Computed values

Q: What does DFT-r2SCAN give for Y<sub>3</sub>Pd<sub>4</sub>Ge<sub>4</sub> in Immm?
A: The interband ε2 (0.5 eV) is 63, the interband ε2 (0.75 eV) is 45, the interband ε2 (1 eV) is 28, the interband ε2 (1.25 eV) is 19, the interband ε2 (1.5 eV) is 13 and the interband ε2 (2 eV) is 9.4.

Q: What does r²SCAN shifted to the HSE06 gap give for MgAu<sub>2</sub>(SO<sub>4</sub>)<sub>4</sub> in Fdd2?
A: The refractive index at 589 nm (along a) is 2.01, the refractive index at 589 nm (along b) is 1.69 and the refractive index at 589 nm (along c) is 2.04.